DFT results

hafnium oxide (HfO<sub>2</sub>) in Pca2<sub>1</sub>, magnesium-carbon pair (Mg<sub>Hf</sub>–C<sub>O</sub>), charge state -1, 3-fold coordinated O site, C1 symmetry by r²SCAN → bond length C-O (at the defect) 1.431 Å, net spin moment 1 μB